Simulation summary

GGA-PBEsol predicts that Pb substituting for Sb in Ba2AgSb [Fm-3m] (1 in 8) has a lattice constant a of 8.211 Å, a mean distance from the doped site to its 8 nearest neighbours of 3.595 Å and a change in volume per atom of 0.087 %.